crystal  space group  system  theory  result
ZnPt<sub>2</sub>LaSi(100) surface  P4/nmm  6.3 Å film  vdW-DF2  work function 4.1 eV
D022 TaAl3  I4/mmm  Zn substituting for Ta, 1 in 9  AM05  density of states within about 0.4 eV of the Fermi level 0.245 states/eV per atom